Simulation summary

Q: What does transition-state theory on optB88-vdW//r²SCAN+rVV10 (no better than guessing on published processes) give for the initial uptake of bis(cyclopentadienyl)dihydridomolybdenum after the inhibitor acetylacetone (enol) (100 Pa; a full layer wherever it stays) on clean molybdenum (110) versus OH-terminated amorphous SiO2 (4.1 OH/nm²) (partial pressure of the precursor: 10 Pa) (remark: r2SCAN+rVV10 missed its lab check on sticking probabilities; first steps on ideal surfaces, not a film's selectivity; one patch of a glass that a learned potential made; the limits are for a further step that takes 1 s or no time; the slab has a lower form; this approach missed its lab check on selectivity; uptake on Mo(110) may be too high; uptake on SiO2 may be too high)?
A: The lower limit of log10 of the uptake rate on Mo(110) over that on SiO2 (150 °C) is -40.4, the lower limit of log10 of the uptake rate on Mo(110) over that on SiO2 (250 °C) is -32.5, the upper limit of log10 of the uptake rate on Mo(110) over that on SiO2 (150 °C) is -37.5 and the upper limit of log10 of the uptake rate on Mo(110) over that on SiO2 (250 °C) is -30.5.